First-principles data

At the HSE06 level, the neutral F vacancy (site 1 of 3) in Ag$_{5}$InF$_{8}$ [No. 12] (pure-element reservoirs, 28-atom supercell) (remark: doubtful: it includes the strain energy of another functional's geometry) shows a ΔE$_{f}$ of 3.93 eV.
According to PBEsol, a neutral Cs vacancy in Cs2AgIrCl6 [Fm-3m] (30-atom cell, from the pure elements) has a ΔE$_{f}$ of 4.33 eV.
At the SevenNet-l3i5 (machine-learned potential) level, the neutral B vacancy in BN [No. 216] (B-rich case, periodic cell with 54 atoms) shows a ΔE$_{f}$ of 7.58 eV.
At the HSE06 level, a neutral Si antisite on the Rh site in Ti$_{2}$RhSi$_{2}$ [No. 127] (pure-element reservoirs, 30-atom supercell) (remark: doubtful: it includes the strain energy of another functional's geometry) shows a ΔE$_{f}$ of 3.44 eV.
According to r2SCAN, the neutral Zn vacancy (site 3 of 4) in CaMg$_{3}$Zn$_{8}$ [No. 8] (pure-element reservoirs, 36-atom supercell) has a ΔE$_{f}$ of 0.72 eV.
According to LDA, a neutral P antisite on the Sb site (site 2 of 2) in Al$_{7}$P$_{2}$As$_{3}$Sb$_{2}$ [No. 160] (pure-element reservoirs, 56-atom supercell) (remark: doubtful: it includes the strain energy of another functional's geometry) has a ΔE$_{f}$ of -0.87 eV.
According to PBEsol, neutral interstitial Se in Cd$_{3}$Se$_{2}$Te [No. 119] (pure-element reservoirs, 30-atom supercell) has a ΔE$_{f}$ of 1.15 eV.
At the PET-OMat-S (machine-learned potential) level, the neutral S vacancy in Ag$_{2}$ZnSnS$_{2}$Te$_{2}$ [No. 42] (pure-element reservoirs, 32-atom supercell) shows a ΔE$_{f}$ of 1.63 eV.
According to PET-OMAD-S (machine-learned potential), a neutral Pd antisite on the Al site (10-fold site) in SrPd$_{4}$Al$_{8}$ [No. 12] (pure-element reservoirs, 26-atom supercell) has a ΔE$_{f}$ of -0.34 eV.
According to r2SCAN+D3(BJ), the neutral Se vacancy (3-fold site) in Te$_{3}$Se$_{4}$ [No. 12] (Te-rich case, periodic cell with 35 atoms) (remark: doubtful: the cells may differ in a second way, such as a distortion that only some of them made, so their differences needn't come from the stated change) has a ΔE$_{f}$ of 0.45 eV.
According to PET-OMat-S (machine-learned potential), the neutral Ti vacancy (site 2 of 2) in TiWN$_{2}$ [No. 156] (pure-element reservoirs, 32-atom supercell) has a ΔE$_{f}$ of 2.92 eV.
According to r2SCAN+rVV10, neutral interstitial B in Ti$_{2}$Ni$_{9}$Sb [No. 123] (pure-element reservoirs, 48-atom supercell) has a ΔE$_{f}$ of 0.21 eV.